First-principles data

[rev-vdW-DF2] the reaction CH2C(CH2)NCHC* → CH2C(CH2)N* + CHC* on Ni-terminated δ-Ni2Si(100) (axes b < a < c) (remark: this method missed its lab check; the surface itself rearranges): intrinsic activation energy of the surface step, from the adsorbed reactant = 1.34 eV
[ωB97M-V/SMD//B3LYP-D4] second transition state in the aqueous cleavage of the Si-O bond of SiH-O at a corner of the cage Si4O6, whose other corners bear H (a cluster model of hydrogen silsesquioxane) by acid hydrolysis with H3O⁺, 3 further explicit waters, etchant at 1 mol/L, associative path; at this point: Si-O breaks and 2 H transfers: Wiberg index of the scissile Si–O bond to the leaving group = 0.40, IAO charge on the central Si atom = 1.60 e, leaving O atom charge (IAO) = -0.91 e
[r²SCAN ΔSCF] amorphous oxide with a metal composition of In:Ga:Zn = 2:2:1, In atom (neighbours O at 2.12, 2.14, 2.22, 2.23, 2.24 and 2.29 Å; nearest metal Ga at 3.03 Å; 3.29 Å from the defect) at interstitial H (charge +1; as a hydroxyl; nearest metals Ga at 2.4 Å, In at 2.5 Å, Ga at 2.7 Å, Ga at 2.8 Å and In at 3.2 Å) (remark: not checked against measurements; a learned potential made the glass; without the cell's charged background, about 0.2 eV higher per unit of positive charge): In 3d chemical shift in binding energy, referenced to the average of all In sites in the defect-free film = -0.18 eV
[r²SCAN-D4/SMD//B3LYP-D4 with no outer waters] aqueous conversion of [Ce(HO2)(H2O)6]²⁺ (distorted square antiprismatic, doublet, ligand bound by 1 O and 1 OH, protonated at coordinated O) to [Ce(HO2)(H2O)5]²⁺ (capped trigonal prismatic, doublet, ligand bound by 1 O and 1 OH, protonated at coordinated O), balanced by liquid water; ligand, in any protonation state: peroxide (remark: not checked against measurements; Ce's f orbital was held fixed, which can move it by several kJ/mol): ΔG°(25 °C) = 14.4 kJ mol⁻¹
[LAK] Pd2Nb (Immm, No. 71), relaxed using the r2SCAN functional, a the shortest axis and c the longest: average carrier speed at the Fermi level = 6.33 ×10⁵ m/s
[scalar-relativistic r²SCAN] an isolated pair of neutral S and Fe atoms, lowest electronic state found, classical scattering by the repulsive part of the potential, S striking Fe at rest, by laboratory energy (remark: not checked against measurements): nuclear stopping cross section per target atom at a projectile energy of 157 eV = 211 eV Å², nuclear stopping cross section per target atom at a projectile energy of 472 eV = 388 eV Å², nuclear stopping cross section per target atom at a projectile energy of 1574 eV = 657 eV Å², nuclear stopping cross section per target atom at a projectile energy of 4722 eV = 918 eV Å²
[RPBE ΔSCF on r²SCAN+rVV10 geometries] bare (111)-oriented copper surface, Cl atom (bonded to Mo, and to 2 Cu of the surface; one of 2 alike) of intact adsorbed MoOCl4, surface coverage 1.14 nm⁻² (remark: not checked against measurements; at best metastable, as a reacted form is lower): Cl 2p3/2 CLS vs. Mo-bonded Cl in gas-phase MoOCl4 (WF of the adsorbate-free surface added) = -2.24 eV
[r2SCAN] InGaZnO4 quenched into the amorphous state at 270 K ps⁻¹, H atom (of a hydroxyl; nearest O at 0.975 and 2.09 Å; its O has Zn at 2.04 Å (which has 6 O), Zn at 2.06 Å (4 O), In at 2.24 Å (6 O)) at interstitial H (charge +1; as a hydroxyl; nearest metals Zn at 2.4 Å, Zn at 2.5 Å, Ga at 2.6 Å, In at 2.8 Å and Zn at 2.8 Å) (remark: such values missed their lab check, which had only other elements; a learned potential made the glass; includes a lasting rearrangement of the glass): NQCC C_Q for ²H = 0.267 MHz, electric field gradient asymmetry parameter = 0.03
[r²SCAN + Boltzmann transport with a constant mean free path] Ga10NiLa2 (I4/mmm, No. 139), structure optimized with r2SCAN (remark: this method missed its lab check; the bands' parts of the mean Hall coefficient nearly cancel, so unequal scattering could change even its sign; so anisotropic that a polycrystal's value can lie far from the mean): apparent charge-carrier density from the modulus of the mean Hall constant at 295 K = 0.597 ×10²² cm⁻³, Hall-effect mobility at 295 K per nm of carrier mean free path = 3.62 cm2/V·s
[rev-vdW-DF2] reaction Ti(CH3)2(Cp)* → Ti(CH3)(Cp)* + CH3* on N/Ti-terminated TiN(100): d(Ti–C) at the transition state for the bond being cleaved = 3.67 angstrom, absolute value of the transition-state imaginary frequency, frozen slab = 183 cm^-1, q_ads(TS), net Bader charge = -0.41 e, E_ZPE(TS) − E_ZPE(IS) = -0.07 eV
[scalar-relativistic LDA] isolated neutral Hf–Hf atom pair, lowest electronic state found, classical scattering, repulsive part of the potential, vs. center-of-mass energy (remark: not checked against measurements): σMT(E = 100 eV) = 4.98 Å², σMT(E = 300 eV) = 3.37 Å², σMT(E = 1000 eV) = 2.06 Å², σMT(E = 3000 eV) = 1.23 Å²
[transition-state theory on rev-vdW-DF2//r²SCAN+rVV10] NH2/NH-terminated amorphous Si3N4 (4.3 NH2/nm², 4.3 NH/nm²), reaction N-H* + MoO2(acac)2 → N-MoO2(acac)* + Hacac (MoO2(acac)2 = bis(acetylacetonato)dioxomolybdenum), supercell area 2.33 nm², p_gas = 10 Pa (remark: this method missed its lab check on sticking probabilities; a lower path may exist; its edge-sharing tetrahedra may be unusually reactive; one patch of a glass that a learned potential made; the slab has a lower form): base-10 logarithm of the per-site net rate in s⁻¹ at 150 °C, assuming no competing reactions = 1.2, base-10 logarithm of the per-site net rate in s⁻¹ at 250 °C, assuming no competing reactions = 0.4, base-10 logarithm of the per-site net rate in s⁻¹ at 350 °C, assuming no competing reactions = -0.2, base-10 logarithm of the per-site net rate in s⁻¹ at 450 °C, assuming no competing reactions = -0.5